{"formula": "Ir₉SrY₂", "sg": "R3̄m", "xc": "DFT (r2SCAN)", "main component V_zz of the EFG tensor at Sr [×10²¹ V/m²]": 7.27, "EFG asymmetry parameter η at the Sr site": 0.00, "magnitude of C_Q(Sr) [MHz]": 53.6, "frequency of the uppermost Sr NQR line [MHz]": 8.93, "main component V_zz of the EFG tensor at Y [×10²¹ V/m²]": 3.25, "EFG asymmetry parameter η at the Y site": 0.00}
{"formula": "Sc6BiP4", "sg": "Cmcm", "xc": "DFT (r2SCAN)", "main component V_zz of the EFG tensor at Bi [×10²¹ V/m²]": -23.5, "EFG asymmetry parameter η at the Bi site": 0.41, "magnitude of C_Q(Bi) [MHz]": 240, "frequency of the uppermost Bi NQR line [MHz]": 39.5}
{"formula": "CaFeSi₃", "sg": "I4mm", "xc": "DFT (r2SCAN)", "main component V_zz of the EFG tensor at Ca [×10²¹ V/m²]": 1.41, "EFG asymmetry parameter η at the Ca site": 0.03, "magnitude of C_Q(Ca) [MHz]": 1.39, "frequency of the uppermost Ca NQR line [MHz]": 0.298, "main component V_zz of the EFG tensor at Fe [×10²¹ V/m²]": -0.88, "EFG asymmetry parameter η at the Fe site": 0.46}
{"formula": "KLi2Cu3As2", "sg": "R-3m", "xc": "DFT (r2SCAN)", "main component V_zz of the EFG tensor at K [×10²¹ V/m²]": -0.41, "EFG asymmetry parameter η at the K site": 0.00, "magnitude of C_Q(K) [MHz]": 0.603, "frequency of the uppermost K NQR line [MHz]": 0.301, "main component V_zz of the EFG tensor at Li [×10²¹ V/m²]": 0.181, "EFG asymmetry parameter η at the Li site": 0.00}
{"formula": "SrPaF6", "sg": "Fm-3m", "xc": "DFT (r2SCAN)", "main component V_zz of the EFG tensor at Sr [×10²¹ V/m²]": 0.00, "main component V_zz of the EFG tensor at Pa [×10²¹ V/m²]": 0.00, "main component V_zz of the EFG tensor at F [×10²¹ V/m²]": 2.61, "EFG asymmetry parameter η at the F site": 0.00}
{"formula": "AgAuPt₂", "sg": "P4mm", "xc": "DFT (r2SCAN)", "main component V_zz of the EFG tensor at Ag [×10²¹ V/m²]": -2.45, "EFG asymmetry parameter η at the Ag site": 0.00}
{"formula": "MnO₄Zr", "sg": "P2/c", "xc": "r²SCAN+U", "main component V_zz of the EFG tensor at Mn [×10²¹ V/m²]": 2.22, "EFG asymmetry parameter η at the Mn site": 0.01, "magnitude of C_Q(Mn) [MHz]": 17.7, "frequency of the uppermost Mn NQR line [MHz]": 5.31, "main component V_zz of the EFG tensor at Zr [×10²¹ V/m²]": -11.8, "EFG asymmetry parameter η at the Zr site": 0.49}
{"formula": "Al₃Ir₂NiTi₃", "sg": "P6̄2m", "xc": "DFT (r2SCAN)", "main component V_zz of the EFG tensor at Ti [×10²¹ V/m²]": 3.55, "EFG asymmetry parameter η at the Ti site": 0.26, "magnitude of C_Q(Ti) [MHz]": 21.2, "frequency of the uppermost Ti NQR line [MHz]": 4.51, "main component V_zz of the EFG tensor at Ni [×10²¹ V/m²]": 1.67, "EFG asymmetry parameter η at the Ni site": 0.00}